First-principles data

| Compound | Case | Functional | Remark | avg. reaction energy, zero to current coverage [eV] |
|---|---|---|---|---|
| S/Ge(100), coverage 0.8 S nm⁻², adsorbed on the clean p(2×2) buckled-dimer reconstruction | reaction H2S(g) → S(surface) + H2(g), periodic surface cell, 1.28 nm² in area | HSE06//r2SCAN+rVV10 | r2SCAN+rVV10 missed its lab check on metals | -0.54 |